{"formula": "layered hexagonal Al0.75Sc0.25N alloyed with Mg and Hf (2.08% and 2.08% of the cation sublattice, respectively), flat layers imposed", "case": "zero external stress, random alloy modelled by one Al34Sc12HfMgN48 SQS", "xc": "r²SCAN+rVV10", "Q_Bader(Al), mean [e]": 2.51, "Q_Bader(Sc), mean [e]": 1.88, "Q_Bader(Mg), mean [e]": 1.70, "Q_Bader(Hf), mean [e]": 2.38, "Q_Bader(N), mean [e]": -2.33}
{"formula": "(111) twin boundary in MnP-type NiSi with interstitial fluorine", "case": "with 0.88 solute atoms per square nanometre", "xc": "r2SCAN meta-GGA", "nearest-neighbour F–Si spacing (minimum) [angstrom]": 1.82, "Bader charge on the fluorine solute [e]": -0.99, "expansion normal to the boundary relative to the clean boundary [angstrom]": 0.06}
{"formula": "reaction Ir(C2H4)2(Cp)* → Ir(cyclo[CCHCHCHCH])(C2H4)2* + H* on Si-terminated IrSi(011) (axes b < a < c)", "xc": "optB88-vdW//rev-vdW-DF2", "remark": "the same calculation in rev-vdW-DF2 missed its lab check; the barrier may be far too high, as the path may not begin at the reactant's lowest pose", "activation energy (Ea) relative to the adsorbed reactant state [eV]": 1.15}
{"formula": "h-BN", "sg": "P63/mmc", "case": "C on B's site next to Mg on B's site, at the measured lattice, charge +1, spin 1/2, about C1 symmetry, nucleus: B with 3 N at 1.43 to 1.46 Å, 1.43 Å from the atom with the most spin", "xc": "PBEsol on HSE06 geometries", "a_iso(¹¹B) [MHz]": -4.24, "b(¹¹B) (A∥ = a + 2b) [MHz]": 4.35, "CQ(¹¹B) [MHz]": 3.35, "N↑ − N↓ in the atom's Voronoi cell [electrons]": 0.012}
{"formula": "amorphous In-Zn oxide (In:Zn = 1:1)", "case": "O atom (bonded to 3 In and 1 Zn; 2.90 Å from the defect) at interstitial H (charge +1; as a hydroxyl; nearest metals Zn at 2.5 Å, Zn at 2.5 Å, Zn at 2.5 Å, In at 2.7 Å and In at 2.8 Å)", "xc": "r2SCAN meta-GGA", "remark": "such values missed their lab check; a learned potential made the glass; includes a lasting rearrangement of the glass", "C_Q(¹⁷O) [MHz]": -3.04, "EFG asymmetry parameter η": 0.54}
{"formula": "wurtzite AlN", "case": "Pd_Al center, charge +2, spin 1/2, about Cs symmetry, nucleus: Al with 4 N at 1.86 to 1.94 Å, 3.14 Å from the atom with the most spin, mean of 4 alike", "xc": "HSE06 hybrid DFT", "remark": "the isotropic part lacks core polarization", "smallest-magnitude principal component of A(²⁷Al) [MHz]": -6.19, "aluminum-27 A-tensor principal value ranked second by magnitude [MHz]": -6.99, "largest-magnitude principal value of the ²⁷Al hyperfine tensor [MHz]": -7.28}
{"formula": "F-terminated m-ZrO2(-111) (18.0 F nm⁻²)", "case": "reaction Zr(OCH3)3* + F* → Zr vacancy + ZrF(OCH3)3(g) at a top Zr atom (originally bonded to 6 F; already out on the surface, 6.4 Å from its lattice site), for a reconstructed variant of the surface, lateral cell area 1.33 nm²", "xc": "RPBE//r²SCAN+rVV10", "remark": "not checked against measurements; includes a rearrangement of the surface; the surface has many rebuilt forms, and lower ones may exist; the surface is metastable, as it has a lower form", "E_des of the etch product [eV]": -1.18}
{"formula": "TaSi2", "sg": "#180", "case": "O_i center, most favorable site, O 2-fold coordinated to Si, μ_O referenced to H2O consumed and H2 formed", "xc": "r2SCAN meta-GGA", "remark": "not checked against measurements", "E_sol (no ZPE) [eV]": 2.41, "solution energy E_sol including zero-point energy [eV]": 2.19}